{"formula": "NiLa3Si3", "sg": "Imm2, #44", "xc": "r2SCAN", "cell volume per atom [Å^3/atom]": 23.6}
{"formula": "BiLiCs2Cl6", "sg": "Fm-3m, #225", "xc": "r2SCAN+rVV10", "cell volume per atom [Å^3/atom]": 28.9}
{"formula": "NbCeO4Cl", "sg": "C2/m, #12", "xc": "r2SCAN", "cell volume per atom [Å^3/atom]": 18.0}
{"formula": "Ca2LaZn3", "sg": "Cmmm", "xc": "r2SCAN", "cell volume per atom [Å^3/atom]": 25.2}